[r²SCAN shifted to the HSE06 gap] K3SbBr2F6 in C2/m: n_b(589 nm) = 1.48, RI (589 nm, ⊥ bc plane) = 1.48, c-axis refractive index at 589 nm = 1.50
[r²SCAN+rVV10] Sr5N2S2 in C2/m: bulk modulus K = 54 GPa
[DFT-r2SCAN] MgSc2YC in P4/mmm: electronic DOS at the Fermi energy = 0.66 per eV per atom
[DFT-r2SCAN] Sr2Fe2OSe2F2 in I4/mmm: electric field gradient V_zz at F = 0.75 ×10²¹ V/m², asymmetry parameter of the electric field gradient at F = 0.00
[DFT-r2SCAN] VCaSbO6 in P-31c: m_e* (∥ ab) = 0.96 m_0, electron mass parallel to the c-axis = 13 m_0
[DFT-r2SCAN] GaFe8Ta3 in P3m1: n(Ta 5d) per atom summed over filled states = 4.1, mean energy of the filled tantalum 5d states measured from the Fermi level = -2.75 eV, n(Fe 3d) per atom summed over filled states = 6.8, mean energy of the filled iron 3d states measured from the Fermi level = -2.63 eV, n(Ga 4s) per atom summed over filled states = 1.2, mean energy of the filled gallium 4s states measured from the Fermi level = -7.40 eV
[DFT-r2SCAN] Cu5Pd4Sb in P-1: enthalpy of formation = -0.17 eV atom⁻¹
[DFT-r2SCAN] ZnSc4GeC2 in P-6m2: Sc 3d projected DOS at the Fermi level (states/eV per Sc atom) = 0.30, Zn 3d projected DOS at the Fermi level (states/eV per Zn atom) = 0.004, Ge 4s projected DOS at the Fermi level (states/eV per Ge atom) = 0.018, Ge 4p projected DOS at the Fermi level (states/eV per Ge atom) = 0.33, C 2p projected DOS at the Fermi level (states/eV per C atom) = 0.025